crystal, space group, theory, remark, total magnetic moment per atom [Bohr magnetons per atom]
Zr3C2H, "P-3m1, no. 164", r2SCAN, the magnetic order is undecided, 0.10